iridium trifluoride (R-3c) was studied in PBEsol (remark: without LO-TO splitting), where its highest Γ-point phonon frequency equals 569 1/cm.

Within PET-MAD-S 1.6 (machine-learned potential), Ta6AgAu (Pm-3) is found to have a formation enthalpy of 0.1 eV atom⁻¹.